First-principles data

Ag6InGa8 (R-3), neutral Ga vacancy (9-fold site), 30-atom cell, from the pure elements | r2SCAN (remark: doubtful) | E_f: 0.28 eV
Ga₆P₃As₂Sb (No. 8), neutral Ga vacancy (site 5 of 6), 36-atom supercell, referenced to the pure elements | LDA (remark: doubtful: it includes the strain energy of another functional's geometry) | E_f: 2.93 eV
CaScCuS2Te (Cmcm), neutral Te-on-S antisite, 36-atom cell, from the pure elements | PBEsol | E_f: 1.21 eV
Zn8Se3Te5 (Cm), neutral Se-on-Te antisite (site 3 of 5), 32-atom cell, from the pure elements | r2SCAN (remark: doubtful: it includes the strain energy of another functional's geometry) | E_f: -0.58 eV
SnGe₁₀Si (No. 8), neutral Ge vacancy (site 5 of 10), 36-atom supercell, referenced to the pure elements | PBEsol (remark: doubtful: a label or description may not fit the structure that was computed) | E_f: 1.14 eV
SnPt₂SSe₅ (No. 156), neutral Pt vacancy (next to 3 S and 3 Se), 36-atom supercell, referenced to the pure elements | r2SCAN+rVV10 (remark: doubtful: it includes the strain energy of another functional's geometry) | E_f: 4.48 eV
KNaHgTe₂ (No. 119), neutral Hg on the Te site, 25-atom supercell, referenced to the pure elements | LDA (remark: doubtful: it includes the strain energy of another functional's geometry) | E_f: 1.13 eV
Mg₂CdZnO₄ (No. 6), neutral Mg vacancy (site 1 of 4), 32-atom supercell, referenced to the pure elements | PBEsol | E_f: 8.26 eV
TaNiTe₂ (No. 53), neutral Ta self-interstitial, 32-atom supercell, referenced to the pure elements | r2SCAN+rVV10 | E_f: 2.27 eV
YCuIn₅ (No. 123), neutral Y vacancy, 28-atom supercell, referenced to the pure elements | PET-OMat-S (machine-learned potential) | E_f: 1.86 eV
TaNb₂WS₈ (No. 187), neutral S vacancy (site 3 of 4), 48-atom supercell, referenced to the pure elements | MS0 (remark: doubtful: it includes the strain energy of another functional's geometry) | E_f: 2.08 eV
ZrTiGeSi₃ (No. 20), neutral Zr on the Ge site, 36-atom supercell, referenced to the pure elements | PBEsol | E_f: 1.10 eV
Ni₉Sn₂Sb (No. 139), neutral Sn vacancy, 48-atom supercell, referenced to the pure elements | mBEEF (remark: doubtful: it includes the strain energy of another functional's geometry) | E_f: 3.30 eV
Fe₂RhAu (No. 123), neutral Au vacancy, 32-atom supercell, referenced to the pure elements | PET-OMat-S (machine-learned potential) | E_f: 2.04 eV
RaPdO₃ (No. 186), neutral Ra vacancy, 30-atom supercell, referenced to the pure elements | r2SCAN | E_f: 9.04 eV
ZrIr₂Pt (No. 123), neutral Ir vacancy, 32-atom supercell, referenced to the pure elements | PET-OMAD-S (machine-learned potential) | E_f: 1.96 eV